First-principles data

## In2GaAlAs3P [Cm]
DFT-r2SCAN results
lowest Γ-point phonon frequency excluding acoustic modes (imaginary reported as negative): 53.27 cm-1

## AgGaTe2O8 [C2/m], on the lattice of AgInTe2O8
MACE-MPA-0 (machine-learned potential) results
lowest Γ-point phonon frequency excluding acoustic modes (imaginary reported as negative): 35.16 cm-1

## ordered TaW0.5Mo0.5C2 [P3m1]
PET-OMAD-S (machine-learned potential) results
lowest Γ-point phonon frequency excluding acoustic modes (imaginary reported as negative): 86.42 cm-1

## NiPtSn2 [P-3m1], on the lattice of NiPtBi2
SevenNet-0 (machine-learned potential) results
lowest Γ-point phonon frequency excluding acoustic modes (imaginary reported as negative): 42.21 cm-1

## WMoRuPt [Ama2]
DFT-PBEsol results
lowest Γ-point phonon frequency excluding acoustic modes (imaginary reported as negative): 73.92 cm-1

## LiPbP [P4/nmm]
DFT-PBEsol results
lowest Γ-point phonon frequency excluding acoustic modes (imaginary reported as negative): 50.58 cm-1
κ_l,avg (300 K): 1.519 W/mK
c-axis phonon thermal conductivity κ_ph at T = 300 K: 1.505 W/mK
average lattice thermal conductivity of the isotopically pure crystal at 300 K: 1.524 W/mK

## HfSeH2 [R3m], -2.25% biaxial strain in the (0001) plane
BLYP results
lowest Γ-point phonon frequency excluding acoustic modes (imaginary reported as negative): 162.1 cm-1

## Mg6TiO8 [Fm-3m]
DFT-HSE06 results
lowest Γ-point phonon frequency excluding acoustic modes (imaginary reported as negative): 191.9 cm-1

## Ta3TiW2C3 [P3m1]
PET-OMat-S (machine-learned potential) results
lowest Γ-point phonon frequency excluding acoustic modes (imaginary reported as negative): 47.17 cm-1

## ScSbS2F2 [Pmn21]
SevenNet-l3i5+D3(BJ) (machine-learned potential) results
lowest Γ-point phonon frequency excluding acoustic modes (imaginary reported as negative): 37.28 cm-1

## CaZr2Pt2 [I4/mmm]
DFT-PBEsol results
lowest Γ-point phonon frequency excluding acoustic modes (imaginary reported as negative): 103.1 cm-1
phonon resistivity ρ_ph perpendicular to c at T = 300 K: 21.83 uOhm cm
ρ_ph(300 K) along c: 18.01 uOhm cm
electron-phonon coupling parameter: 0.209
electronic mean free path ℓ at 300 K: 11.91 nm

## CaAuSb [P63mc]
DFT-PBEsol results
lowest Γ-point phonon frequency excluding acoustic modes (imaginary reported as negative): 51.61 cm-1

## GaAl2As3 [C222]
PET-OMAD-S (machine-learned potential) results
lowest Γ-point phonon frequency excluding acoustic modes (imaginary reported as negative): 73.61 cm-1
κ_l,avg (300 K): 29.18 W/mK
average lattice thermal conductivity of the isotopically pure crystal at 300 K: 29.42 W/mK

## CuSn2 [I4/mcm]
DFT-PBEsol results
lowest Γ-point phonon frequency excluding acoustic modes (imaginary reported as negative): 67.59 cm-1

## CrIr5 [Cmmm], on the lattice of CrCu5
DFT-r2SCAN results
lowest Γ-point phonon frequency excluding acoustic modes (imaginary reported as negative): 146.1 cm-1

## Sb3Se2 [R-3m]
WC results
lowest Γ-point phonon frequency excluding acoustic modes (imaginary reported as negative): 45.80 cm-1